Mo<sub>Sc</sub> in Sc<sub>2</sub>AsS in R-3m, #166 (1 out of 14) was studied in OFR2, where its density of states within about 0.4 eV of the Fermi level equals 0.380 states/eV per atom.
Within r2SCAN, NbMo<sub>3</sub>Ir<sub>6</sub>Co<sub>6</sub> in Imm2, #44 is found to have a density of 14.59 g/cm³, a mean distance to the nearest neighbour of 2.627 Å, a lattice constant a of 5.382 Å, a lattice constant b of 8.567 Å, a lattice constant c of 9.321 Å and a mean distance from Mo to its 12 nearest neighbours of 2.666 Å.